Simulation summary

At the DFT-r2SCAN level, Ru replacing Al (Ru(Al)) in zinc blende AlP in No. 216 (in the q = +1 charge state) shows a shortest Ru–P distance around Ru (×4) of 2.29 Å and a longitudinal force constant Φ_L(Ru–P) for the 4 P atoms nearest to Ru of 9.5 eV/Å².